DFT results

Crystal, Space group, System, Theory, Result
SiGe, Pmm2, -, r2SCAN, unit-cell edge length a 3.925 Å; b 15.70 Å; unit cell dimension c 5.546 Å
Zr8CN2, "C2/m, no. 12", -, r2SCAN, unit-cell edge length a 10.39 Å; b 7.698 Å; unit cell dimension c 4.952 Å; ρ 6.457 g/cc; average nearest-neighbor distance 2.229 Å; cell angle beta (conventional cell) 90.75 °
ordered TiTa0.75Nb0.25C2, "P-1, no. 2", "B replacing C (BC) (site 4 of 4), 1 of 16 replaced", r2SCAN, unit-cell edge length a 3.122 Å; b 5.408 Å; unit cell dimension c 10.32 Å; mean distance between the dopant and its 6 nearest neighbours 2.226 Å; relative change in mean atomic volume 0.584 %
Sc4Ag2CuAl, "R-3m, no. 166", -, r2SCAN, unit-cell edge length a 4.774 Å; unit cell dimension c 23.29 Å